First-principles data

Tl3SiTe3 [P-1] was studied in r2SCAN+rVV10, where its volume equals 33.5 Å³/atom. Within r2SCAN+rVV10, Sb3Se4 [C2/m] is found to have a volume of 27.6 Å³/atom. ZrLiSb [P4/nmm] was studied in r2SCAN+rVV10, where its volume equals 20.1 Å³/atom. Ge3As2P [C2/m] was studied in DFT (r2SCAN), where its volume equals 24.3 Å³/atom. RuCuO4 [I41md] was studied in DFT (r2SCAN), where its volume equals 10.1 Å³/atom. Within DFT (r2SCAN), GaCo4Fe7 [Cmmm] is found to have a volume of 11.6 Å³/atom. Ga7Ta8TcF48 [P1] was studied in DFT (r2SCAN), where its volume equals 16.8 Å³/atom. Sc5Mo2 [C2/m] was studied in DFT (r2SCAN), where its volume equals 20.8 Å³/atom. Sb2Se [P-3m1] was studied in r2SCAN+rVV10, where its volume equals 29.1 Å³/atom. CdBe4Pt5 [P4/mmm] was studied in DFT (r2SCAN), where its volume equals 12.4 Å³/atom. Within hybrid DFT (HSE06), Ta16MnMg7O48 [Fmmm] is found to have a volume of 11.4 Å³/atom. Mg3Ag7In2 [I4/mmm] was studied in DFT (r2SCAN), where its volume equals 18.3 Å³/atom.